- ordered Ta0.5Nb0.5Co3 (P4/mmm), -1.2% biaxial strain in the (100) plane: DFT-LDA mean density of states in a window of roughly ±0.2 eV centred on E_F 0.979 states/eV per atom, strain energy E_s 4.294 meV/atom, ⟨σ_∥⟩ (tension positive) -5.832 GPa
- HfMoRu2N2 (P4mm): DFT-LDA mean density of states in a window of roughly ±0.2 eV centred on E_F 0.746 states/eV per atom